At the SevenNet-l3i5 (machine-learned potential) level, hexagonal Ga2Ni4TiY (P-6m2, no. 187) shows a mean atomic volume of 15.0 A^3/atom.